monoclinic CaRhFeAsP [#5]; SevenNet-l3i5 (machine-learned potential); mixing energy relative to CaRhFeP2 and CaRhFeAs2 in the I-4m2 structure: -19.86 meV per atom